{"formula": "cubic O3SrTc", "sg": "Pm-3m, #221", "xc": "r2SCAN", "bulk over shear modulus": 1.99, "longitudinal sound speed [km/s]": 7.15, "transverse sound speed [km/s]": 3.92, "mean sound speed [km/s]": 4.37, "Debye temperature [K]": 562, "minimum lattice thermal conductivity [W/(m K)]": 1.6}
{"formula": "monoclinic Na2O2·8H2O", "sg": "C2/c, #15", "xc": "r²SCAN+rVV10", "electron density of states mass [m_e]": 0.85, "effective density of conduction states at 300 K [per cm³]": 2e+19, "distance to the next conduction band [eV]": 0.21, "hole density of states mass [m_e]": 41, "effective density of valence states at 300 K [per cm³]": 6.6e+21, "distance to the next valence band [eV]": 0.00}
{"formula": "cubic Co2Mg3Si", "sg": "Fd-3m, #227", "xc": "HSE06", "computed band gap [eV]": 0.00}
{"formula": "tetragonal CdMoNpO6", "sg": "P4_2nm, #102", "xc": "r²SCAN+U", "volume [Å³/atom]": 13.2}
{"formula": "Y5Ru2O12", "sg": "C2/m", "xc": "r2SCAN", "elastic constant (C44) [GPa]": 61.2, "elastic constant (C55) [GPa]": 79.4, "elastic constant (C66) [GPa]": 64.7, "elastic constant (C15) [GPa]": 9.5, "elastic constant (C25) [GPa]": 0.6, "elastic constant (C35) [GPa]": -10.5}
{"formula": "monoclinic BiSb2", "sg": "Cm, #8", "xc": "r²SCAN+rVV10", "reflectance (450 nm) [%]": 79, "reflectance (550 nm) [%]": 77, "reflectance (633 nm) [%]": 72, "reflectance (650 nm) [%]": 71}
{"formula": "orthorhombic Al4HoNi", "sg": "Cmcm, #63", "xc": "r2SCAN", "mean Bader basin volume (Ho) [Å³]": 16.7, "mean Bader basin volume (Ni) [Å³]": 27.6, "mean Bader basin volume (Al) [Å³]": 14.2}
{"formula": "Ti3Pd2Cu2As4", "sg": "Pm", "xc": "r2SCAN", "volume [Å³/atom]": 16.2}
{"formula": "triclinic C24H26N2O14Zn2", "sg": "P-1, #2", "xc": "r²SCAN+rVV10", "shear modulus [GPa]": 9.2, "Young's modulus [GPa]": 24.7, "Poisson ratio": 0.34, "density [g/cm³]": 1.85, "hydrostatic bulk modulus [GPa]": 22.2, "universal anisotropy index": 5.9}
{"formula": "triclinic Ni2O4Zn", "sg": "P1, #1", "xc": "r²SCAN+U", "other spins edge below the valence band top [eV]": 0.62, "other spins edge above the conduction band bottom [eV]": 0.53}
{"formula": "EuScAs", "sg": "I4/mmm", "xc": "r2SCAN", "interband ε2 (0.5 eV)": 32, "interband ε2 (0.75 eV)": 17, "interband ε2 (1 eV)": 9.5, "interband ε2 (1.25 eV)": 7.3, "interband ε2 (1.5 eV)": 6.8, "interband ε2 (2 eV)": 7.3}
{"formula": "CsUTiTe5", "sg": "Pmma", "xc": "r²SCAN+rVV10", "shear modulus [GPa]": 16.0, "Young's modulus [GPa]": 39.8, "Poisson ratio": 0.24, "density [g/cm³]": 6.52, "hydrostatic bulk modulus [GPa]": 24.0, "universal anisotropy index": 1.2}